DFT results

formula, symmetry, case, measured, functional, calculated band gap [eV]
BeSi34B2C36, "Cm, monoclinic", -, -, DFT-HSE06, 2.74
Cs2SeS, P21/c, -, -, r2SCAN+rVV10, 2.05
CuZn9S9I, "Pmc21, orthorhombic", -, -, DFT-HSE06, 2.13
Sc2Hf5NbN8, "P-3m1, trigonal", -, -, DFT-r2SCAN, 0.00
Zn7In5N8, "P3m1, trigonal", -, -, DFT-HSE06, 0.34
Al32O45, "R32, rhombohedral", -, -, DFT-HSE06, 0.00
TlIn3(BO3)4, R-3c, -, -, DFT-HSE06, 3.88
Na10LiAl11O22, "Cm, monoclinic", -, -, DFT-HSE06, 4.71
Be2Co4Al2O11, C2/c, -, -, DFT-PBEsol, 1.09
Ag2SiTe3, "Cc, monoclinic", -, -, DFT-HSE06, 1.06
alacranite (As8S9), -, -, -, DFT-HSE06, 2.40
NiCu6Ge, "P4/mmm, tetragonal", -, -, DFT-HSE06, 0.00
lithium gallium diselenide, "P2/m, monoclinic", -, "LiGaSe2 (Pna21): band gap = 3.34 eV (single crystal, 298 K)", G0W0 with spin-orbit coupling, 2.81
hexagonal barium metatitanate, "P63/mmc, hexagonal", -, BaTiO3 (tetragonal perovskite): band gap = 3.2 eV (approximate value), DFT-HSE06, 3.32
Bi31MoAs16S32, "Pm, monoclinic", -, -, r2SCAN+rVV10, 0.45
ordered In1.75Ga0.25O3, "C2/c, monoclinic", -, -, G0W0 with spin-orbit coupling, 2.95
RbLa3Hf4Sb2Te2O24, "P-3, trigonal", -, -, DFT-HSE06, 4.96
Ir2Ga, "Pmma, orthorhombic", -, -, DFT-r2SCAN, 0.00
ordered W0.5Mo0.5O3, "P21/c, monoclinic", -, -, DFT-HSE06, 2.28
Heusler Ru2HfSn, -, -, -, DFT-HSE06, 0.36
MgGa2GeP4, "I-42m, tetragonal", start: r²SCAN, -, GW (G0W0@r2SCAN), 2.38
SrBePF, "P4/nmm, tetragonal", -, -, DFT-HSE06, 2.01
CsTi2O4F, "Pna21, orthorhombic", -, -, DFT-HSE06, 4.54
ZnInAl2AsSe4, P1, -, -, DFT-HSE06, 2.60